DFT results

Within SevenNet-l3i5 (machine-learned potential), wurtzstannite SnZnCu₂S₄ (+1.2% isotropic strain within the (010) plane) is found to have a strain energy Es of 1.925 meV/atom and an avg. in-plane stress (+ = tension) of 1.253 GPa.